First-principles data

Task: estimate the HSE06-D3(BJ)//r2SCAN+rVV10 result for the reaction O-AlMeCl* + N2O → O-AlCl(OMe)* + N2 (oxidant's insertion; following O-H* + AlMe2Cl → O-AlMeCl* + CH4; the grafted Al is bonded to one O and one OH of the surface) on low-cristobalite SiO2(101) carrying 4.9 single (Q³) SiOH groups per 100 Å² (1.63 nm² cell) (remark: not checked against measurements).
Answer: energy change on reactant adsorption (adsorbed minus separated) -0.28 eV, ΔE from infinitely separated reactants to infinitely separated products -3.43 eV, energy of the adsorbed products relative to the separated reactants, prior to desorption -3.57 eV and desorption energy of the gas-phase product 0.14 eV